First-principles data

Compound & Space group & Theory & Bulk modulus B0 [GPa] \\
\hline
Y₃Sc₂InAs₆ & P3m1 & PET-OMAD-S (machine-learned potential) & 79 \\